[SevenNet-0 (machine-learned potential)] RuCo2AgCu4 (space group R-3m): lowest optical phonon at the zone centre (negative if imaginary) = 57.36 cm⁻¹
[SevenNet-0+D3(BJ) (machine-learned potential)] C4H12F4O2Te2Sn2 (space group P-1): bulk modulus = 13 GPa